a gallium vacancy near the interface of Al₂SiO₅ with the (0001) surface of GaN (GaN side of interface 2, the N-face (0001̄) of GaN facing Al₂SiO₅, 1.5 Å in, 4 N neighbours) was studied in HSE06 hybrid DFT (remark: one site in one model; the defect moves or rebonds away from this site; this method missed its lab check; includes rebonding), where its vertical trap level above EV of GaN, charge state +2 → +1 equals 3.11 eV, its structural relaxation energy after vertical charging, q = +2 to q = +1 equals 1.26 eV, its vertical trap level above EV of GaN, charge state +1 → +2 equals 0.36 eV, its structural relaxation energy after vertical charging, q = +1 to q = +2 equals 1.48 eV and its ΔQ (+2/+1) equals 14.3 amu^½ Å.

the N_O substitutional defect near the SiO₂/GaN interface, polar-face model (amorphous SiO₂ on GaN(0001̄) (N face), interface no. 2, 1.2 Å from the interface into the SiO₂, site with 2 Si nearest neighbours) was studied in HSE06 hybrid DFT (remark: one site in one model; a metastable level; this method missed its lab check), where its vertical trap level above EV of GaN, charge state 0 → -1 equals 2.48 eV, its structural relaxation energy after vertical charging, q = 0 to q = -1 equals 0.76 eV, its vertical trap level above EV of GaN, charge state -1 → 0 equals 0.99 eV, its structural relaxation energy after vertical charging, q = -1 to q = 0 equals 0.72 eV and its ΔQ (0/-1) equals 2.0 amu^½ Å.

Within HSE06 hybrid DFT, H_i near the HfO₂/GaN(0001) interface (in GaN, 0.1 Å from interface 2 on its N face (0001̄) facing HfO₂, relaxed with 1 N bond(s) at charge +1 and 2 Hf bond(s) at charge -1) (remark: one site in one model; a metastable level; the H stays a proton, with its electrons on the stack's own atoms; this method missed its lab check; includes rebonding) is found to have a vertical trap level above EV of GaN, charge state -1 → 0 of -0.13 eV, a structural relaxation energy after vertical charging, q = -1 to q = 0 of 2.13 eV and a ΔQ (0/-1) of 8.0 amu^½ Å.

a Ga vacancy near the interface of pseudomorphic Al0.25Ga0.75N on GaN(0001) (3.6 Å into the GaN from interface 1, the Ga face, (0001), of GaN against Al0.25Ga0.75N, at a site bonded to 4 N) was studied in HSE06 hybrid DFT (remark: one site in one model; this method missed its lab check), where its vertical trap level above EV of GaN, charge state 0 → -1 equals 1.83 eV, its structural relaxation energy after vertical charging, q = 0 to q = -1 equals 0.44 eV, its vertical trap level above EV of GaN, charge state -1 → 0 equals 0.92 eV, its structural relaxation energy after vertical charging, q = -1 to q = 0 equals 0.47 eV and its ΔQ (0/-1) equals 1.7 amu^½ Å.

interstitial H near the pseudomorphic Al₀.₅Ga₀.₅N/GaN(0001) interface (site in GaN, distance to interface 1 = 5.3 Å, GaN(0001) of Ga polarity next to Al₀.₅Ga₀.₅N, q = +1: bound to 1 N, q = -1: bound to 3 Ga) was studied in HSE06 hybrid DFT (remark: one site in one model; a metastable level; this method missed its lab check), where its vertical trap level above EV of GaN, charge state 0 → -1 equals 3.09 eV.